{"compound": "thin SiO2 layer, melted and quenched, on top of an fcc-Al(100) surface", "system": "layer loading 40 atoms per square nanometre, mean of 2 model structures, 128 Å² cell in plane", "method": "PBEsol + Boltzmann transport", "remark": "the same calculation in r2SCAN missed its lab check; a learned potential made the layer", "diffusivity of surface scattering, 1 - p (0 if perfectly specular)": 0.726, "(ρ − ρ_bulk)·d per surface of a thick film [μΩ cm nm]": 7.69}
{"compound": "β-Si3N4(0001) with surface group densities of 6.0 nm⁻² (OH) and 6.0 nm⁻² (NH)", "system": "reaction O-H* + Mo(NtBu)2(NMe2)2 → O-Mo(NtBu)(NHtBu)(NMe2)2* (Mo(NtBu)2(NMe2)2 = bis(tert-butylimido)bis(dimethylamido)molybdenum), A = 1.50 nm², P = 10 Pa", "method": "transition-state theory on r2SCAN+rVV10", "remark": "this method missed its lab check on sticking probabilities; a lower path may exist; the product can fall back, so it assumes a further step that takes 1 s; the slab has a lower form; with estimated vibrations", "log₁₀ of the net reaction rate per surface site (s⁻¹) at 150 °C, side reactions ignored": -3.2, "log₁₀ of the net reaction rate per surface site (s⁻¹) at 250 °C, side reactions ignored": -6.0, "log₁₀ of the net reaction rate per surface site (s⁻¹) at 350 °C, side reactions ignored": -7.8, "log₁₀ of the net reaction rate per surface site (s⁻¹) at 450 °C, side reactions ignored": -9.2}
{"compound": "tetragonal Hf2Pd2In", "space_group": "P4/mbm, tetragonal", "system": "r²SCAN geometry", "method": "DFT (r2SCAN)", "Sharvin conductance per unit area through the (001) plane [×10¹⁵ S/m²]": 0.705, "Sharvin conductance per unit area through the (100) plane [×10¹⁵ S/m²]": 0.289, "Sharvin conductance per unit area through the (110) plane [×10¹⁵ S/m²]": 0.265, "Sharvin conductance per unit area through the (101) plane [×10¹⁵ S/m²]": 0.655, "Sharvin conductance per unit area through the (111) plane [×10¹⁵ S/m²]": 0.618}
{"compound": "rutile-type TiO2 with 1 Al and 1 Ta substituted on the Ti sublattice per 8-formula-unit cell", "system": "(110)-oriented film constrained to the MoO2 lattice, most stable arrangement tested, Cm phase, ideal rutile frame with a ≤ b, single-domain state at fixed strain and 0 K", "method": "DFT (LDA)", "remark": "the same calculation in r2SCAN+rVV10 missed its lab check; for one orientation of the dopants; the cell is polar, so this may be a frozen ferroelectric's response; undoped rutile TiO2 comes out much too soft", "mean static relative permittivity": 60.0, "static dielectric constant εs normal to the film plane": 70.3, "static k-value in the a direction": 55.0, "static dielectric constant along b": 55.0, "c-axis static dielectric constant": 70.1}
{"compound": "Si(GeH3)2(OH)-SiH3/HF2⁻ etch reaction (SiGe cluster model, Si-Si bond breaking, aqueous)", "system": "3 added explicit waters, c(etchant) = 1 mol/L, associative path instead of the lowest path located", "method": "ωB97M-V/C-PCM//B3LYP-D4", "remark": "this method missed its lab check", "free energy of activation ΔG_act (25 °C, max. rise from reactants or any prior minimum) [kJ/mol]": 77.8}
{"compound": "aqueous oxidation of the Si-Si bond of Si(OSiH3)3-SiH3 (a cluster model of silicon under its native oxide) by H2O2", "system": "one-step oxidation pathway at c_etchant = 1 M, model with 3 additional explicit H₂O", "method": "ωB97M-V/C-PCM//B3LYP-D4", "remark": "this method missed its lab check; the change with temperature is unreliable", "log₁₀(k_TST/s⁻¹) per bond (80 °C, [etchant] = 1 M)": -7.2}
{"compound": "CH3NH2* fragmentation step giving CH3* + NH2* on an Ru(10-11) slab", "method": "RPBE//rev-vdW-DF2", "remark": "not checked against measurements", "ΔE of reaction with adsorbates at infinite separation [eV]": -0.48}
{"compound": "H_i in a-In-Ga-Zn-O (In:Ga:Zn = 3:2:1)", "system": "structure 2, 174 atoms per cell, EF = EC, μ = ½E(H2)", "method": "hybrid DFT (HSE06)", "remark": "a learned potential made the glass; not checked against measurements", "ΔEf of the most stable configuration among the sites, q = +1 [eV]": -1.10, "minimum E_form over sites (q = -1, non-hydride structures omitted at q = -1) [eV]": 0.67}